{"formula": "O vacancy at the 180° domain boundary on the (010) plane in polar Pca2₁ Hf0.5Zr0.5O2", "case": "with the tetragonal pattern kept and the polar layers in register, cations ordered in planes that alternate along c, at +1% biaxial strain across the polar axis, charge 0, defect at (0.25, 0.75, 0.25) of the non-polar parent's cell, 3-fold O site, one defect per 53 Å² of wall, wall moving with oxygen staying in its cation tetrahedron", "xc": "LDA on r2SCAN+rVV10 geometries", "remark": "not checked against measurements", "easier-direction activation barrier for a domain-wall step across the defect [eV]": 0.058, "activation energy of the single wall step that crosses the defect, taken in the harder direction [eV]": 0.067, "highest overall energy barrier for domain-wall motion past the defect in the easier direction [eV]": 0.189, "overall barrier to wall passage through the defect, higher-barrier direction [eV]": 0.198, "ΔE‡ for motion of the undefected domain wall, same area of wall [eV]": 0.138}
{"formula": "Sc_Ga–V_N complex at the 180° (10-10) domain wall in wurtzite GaN", "case": "inversion domain boundary of zigzag IDB* type, charge state +1, defect occupying (0.333, 0.667, 0) and (0.333, 0.667, -0.5) in paraelectric-cell coordinates, wall area per defect 99 Å², wall advancing as a flat plane", "xc": "r2SCAN on r2SCAN+rVV10 geometries", "remark": "not checked against measurements; uncorrected for its images' field, which can attract the wall", "easier-direction activation barrier for a domain-wall step across the defect [eV]": 3.071, "activation energy of the single wall step that crosses the defect, taken in the harder direction [eV]": 3.437, "highest overall energy barrier for domain-wall motion past the defect in the easier direction [eV]": 3.827, "overall barrier to wall passage through the defect, higher-barrier direction [eV]": 3.864}
{"formula": "Ba_Pb at the 180° (100) domain wall in tetragonal PbTiO3", "case": "under SrTiO3 epitaxial constraint on a and b, charge state 0, defect at (0, 0, 0) in paraelectric-cell coordinates, wall area per defect 65 Å², wall advancing as a flat plane", "xc": "PBEsol on r2SCAN+rVV10 geometries", "remark": "not checked against measurements", "easier-direction activation barrier for a domain-wall step across the defect [eV]": 0.245, "activation energy of the single wall step that crosses the defect, taken in the harder direction [eV]": 0.369, "highest overall energy barrier for domain-wall motion past the defect in the easier direction [eV]": 0.468, "overall barrier to wall passage through the defect, higher-barrier direction [eV]": 0.469, "ΔE‡ for motion of the undefected domain wall, same area of wall [eV]": 0.317}
{"formula": "La impurity replacing Hf at the 180° DW on (010) in the polar o-phase (Pca2_1) of HfO2", "case": "tetragonal motif maintained across the boundary, polar layers not offset, defect with charge -1 at (0, 0, 0) in the paraelectric parent cell, 106 Å² of boundary per defect, boundary motion via O ions shifting inside their own cation tetrahedra", "xc": "HSE06 on r2SCAN+rVV10 geometries", "remark": "not checked against measurements; uncorrected for its images' field, which can attract the wall", "easier-direction activation barrier for a domain-wall step across the defect [eV]": 0.150, "activation energy of the single wall step that crosses the defect, taken in the harder direction [eV]": 0.523, "highest overall energy barrier for domain-wall motion past the defect in the easier direction [eV]": 0.704, "overall barrier to wall passage through the defect, higher-barrier direction [eV]": 0.839}
{"formula": "W impurity replacing Hf at the 180° DW on (010) in the polar o-phase (Pca2_1) of Hf0.5Zr0.5O2", "case": "tetragonal pattern unchanged across the wall, polar layers unshifted, cations ordered in alternating planes ⊥ c, charge q = +2, defect position (0, 0, 0) in nonpolar parent-cell coordinates, wall area 53 Å²/defect, non-crossing wall motion (each O stays in its own cation tetrahedron)", "xc": "r2SCAN on r2SCAN+rVV10 geometries", "remark": "not checked against measurements; the wall slides freely from some places; uncorrected for its images' field, which can attract the wall", "easier-direction activation barrier for a domain-wall step across the defect [eV]": 0.303, "activation energy of the single wall step that crosses the defect, taken in the harder direction [eV]": 0.636, "highest overall energy barrier for domain-wall motion past the defect in the easier direction [eV]": 0.799, "overall barrier to wall passage through the defect, higher-barrier direction [eV]": 0.799}
{"formula": "a proton bound to O at the 180° domain wall on (100) in tetragonal BaTiO3", "case": "with a and b clamped to SrTiO3, charge +1, defect at (0, 0.5, 0.5) of the non-polar parent's cell, one defect per 65 Å² of wall, wall moving held flat", "xc": "r2SCAN+rVV10", "remark": "not checked against measurements; uncorrected for its images' field, which can attract the wall", "easier-direction activation barrier for a domain-wall step across the defect [eV]": 0.295, "activation energy of the single wall step that crosses the defect, taken in the harder direction [eV]": 0.308, "highest overall energy barrier for domain-wall motion past the defect in the easier direction [eV]": 0.308, "overall barrier to wall passage through the defect, higher-barrier direction [eV]": 0.312}
{"formula": "Sc_Al–V_N complex at the 180° (11-20) domain wall in wurtzite AlN", "case": "armchair inversion DW, two-site defect carrying charge +1 at (0.333, 0.667, 0) and (0.333, 0.667, -0.5) in the high-symmetry nonpolar cell, 1 per 107 Å² of DW, motion in the flat-wall approximation", "xc": "LDA on r2SCAN+rVV10 geometries", "remark": "not checked against measurements; uncorrected for its images' field, which can attract the wall", "easier-direction activation barrier for a domain-wall step across the defect [eV]": 1.549, "activation energy of the single wall step that crosses the defect, taken in the harder direction [eV]": 1.557, "highest overall energy barrier for domain-wall motion past the defect in the easier direction [eV]": 2.166, "overall barrier to wall passage through the defect, higher-barrier direction [eV]": 2.385}
{"formula": "Mg_Li at the 180° (11-20) DW in R3c-LiNbO3", "case": "Y wall, defect charged +1, at (0.25, 0.25, 0.25) of the rhombohedral cell of the unpolarized parent, 82 Å² of wall for each defect", "xc": "PBEsol on r2SCAN+rVV10 geometries", "remark": "not checked against measurements; uncorrected for its images' field, which can attract the wall", "easier-direction activation barrier for a domain-wall step across the defect [eV]": 0.404, "activation energy of the single wall step that crosses the defect, taken in the harder direction [eV]": 0.444, "highest overall energy barrier for domain-wall motion past the defect in the easier direction [eV]": 0.499, "overall barrier to wall passage through the defect, higher-barrier direction [eV]": 0.502}
{"formula": "Si_Al at the 180° (10-10) domain wall in wurtzite AlN", "case": "-2% in-plane (0001) biaxial strain, zigzag inversion domain wall IDB*, charge +1, wall coverage of one defect per 92 Å², sideways motion with the wall held flat", "xc": "LDA on r2SCAN+rVV10 geometries", "remark": "not checked against measurements; uncorrected for its images' field, which can attract the wall", "easier-direction activation barrier for a domain-wall step across the defect [eV]": 4.122, "activation energy of the single wall step that crosses the defect, taken in the harder direction [eV]": 4.251, "highest overall energy barrier for domain-wall motion past the defect in the easier direction [eV]": 4.142, "overall barrier to wall passage through the defect, higher-barrier direction [eV]": 4.251}
{"formula": "Y_Hf–V_O complex at the 180° (010) domain wall in orthorhombic Pca2_1 Hf0.5Zr0.5O2", "case": "Pbca-like DW, reversed tetragonal mode, in-register polar layers, c-layered cations, q = +1, pair at nonpolar parent positions (0, 0, 0) and (0.25, -0.25, -0.25), O site (CN = 3), A_DW = 53 Å² per pair, DW motion via the through-cation-plane O path", "xc": "HSE06 on r2SCAN+rVV10 geometries", "remark": "not checked against measurements; the defect partly reverses its neighbours; the defect changes its form as the wall passes; a layer can be half reversed, so the wall's places are only nominal; the defect's form is only metastable; a lower path may be missing; a well on the path isn't counted; an upper bound; uncorrected for its images' field, which can attract the wall", "easier-direction activation barrier for a domain-wall step across the defect [eV]": 1.349, "activation energy of the single wall step that crosses the defect, taken in the harder direction [eV]": 1.356, "highest overall energy barrier for domain-wall motion past the defect in the easier direction [eV]": 1.395, "overall barrier to wall passage through the defect, higher-barrier direction [eV]": 1.508}
{"formula": "Mg_Al at the 180° (21-30) domain wall in wurtzite AlN", "case": "IDB* inversion boundary, one kink per 2½ unit cells, kink-migration step, biaxial strain of -2% ⊥ P, defect charge q = -1, one defect per 81 Å² of boundary", "xc": "PBEsol on r2SCAN+rVV10 geometries", "remark": "not checked against measurements; uncorrected for its images' field, which can attract the wall", "easier-direction activation barrier for a domain-wall step across the defect [eV]": 1.058, "activation energy of the single wall step that crosses the defect, taken in the harder direction [eV]": 1.069, "highest overall energy barrier for domain-wall motion past the defect in the easier direction [eV]": 1.327, "overall barrier to wall passage through the defect, higher-barrier direction [eV]": 1.358}
{"formula": "V_O at a (21-30) 180° domain wall in wurtzite ZnO", "case": "kinked IDB*, kink spacing 2½ cells, migrating by kink motion, charge state 0, one defect per 89 Å² of wall", "xc": "r2SCAN on r2SCAN+rVV10 geometries", "remark": "not checked against measurements", "easier-direction activation barrier for a domain-wall step across the defect [eV]": 0.328, "activation energy of the single wall step that crosses the defect, taken in the harder direction [eV]": 0.328, "highest overall energy barrier for domain-wall motion past the defect in the easier direction [eV]": 0.590, "overall barrier to wall passage through the defect, higher-barrier direction [eV]": 0.591, "ΔE‡ for motion of the undefected domain wall, same area of wall [eV]": 0.486}
{"formula": "Ca in place of Al at the 180° domain wall on (11-20) in wurtzite AlN", "case": "the armchair inversion boundary, charge -1, one defect per 107 Å² of wall, wall moving held flat", "xc": "PBEsol on r2SCAN+rVV10 geometries", "remark": "not checked against measurements; uncorrected for its images' field, which can attract the wall", "easier-direction activation barrier for a domain-wall step across the defect [eV]": 1.691, "activation energy of the single wall step that crosses the defect, taken in the harder direction [eV]": 1.692, "highest overall energy barrier for domain-wall motion past the defect in the easier direction [eV]": 2.011, "overall barrier to wall passage through the defect, higher-barrier direction [eV]": 2.012}
{"formula": "Ge_Al at the 180° (21-30) domain wall in wurtzite AlN", "case": "kinked IDB*, kink spacing 2½ cells, migrating by kink motion, charge state +1, one defect per 82 Å² of wall", "xc": "LDA on r2SCAN+rVV10 geometries", "remark": "not checked against measurements; uncorrected for its images' field, which can attract the wall", "easier-direction activation barrier for a domain-wall step across the defect [eV]": 1.178, "activation energy of the single wall step that crosses the defect, taken in the harder direction [eV]": 1.179, "highest overall energy barrier for domain-wall motion past the defect in the easier direction [eV]": 1.260, "overall barrier to wall passage through the defect, higher-barrier direction [eV]": 1.269}
{"formula": "a proton bound to O at the 180° domain wall on (010) in polar orthorhombic (Pca21) HfO2", "case": "with the tetragonal pattern reversed and the polar layers in register, which is locally Pbca, charge +1, defect at (0.25, 0.75, 0.25) of the non-polar parent's cell, 3-fold O site, one defect per 53 Å² of wall, wall moving with oxygen staying in its cation tetrahedron", "xc": "r2SCAN+rVV10", "remark": "not checked against measurements; a lower path may be missing; uncorrected for its images' field, which can attract the wall", "easier-direction activation barrier for a domain-wall step across the defect [eV]": 2.595, "activation energy of the single wall step that crosses the defect, taken in the harder direction [eV]": 2.634, "highest overall energy barrier for domain-wall motion past the defect in the easier direction [eV]": 2.622, "overall barrier to wall passage through the defect, higher-barrier direction [eV]": 2.634}
{"formula": "paired Sc_Al and O_N substituents at the 180° DW on (11-20) in wz-AlN", "case": "armchair inversion DW, two-site defect carrying charge +1 at (0.333, 0.667, 0) and (0.333, 0.667, -0.5) in the high-symmetry nonpolar cell, 1 per 107 Å² of DW, motion in the flat-wall approximation", "xc": "PBEsol on r2SCAN+rVV10 geometries", "remark": "not checked against measurements; uncorrected for its images' field, which can attract the wall", "easier-direction activation barrier for a domain-wall step across the defect [eV]": 1.521, "activation energy of the single wall step that crosses the defect, taken in the harder direction [eV]": 1.666, "highest overall energy barrier for domain-wall motion past the defect in the easier direction [eV]": 2.000, "overall barrier to wall passage through the defect, higher-barrier direction [eV]": 2.234}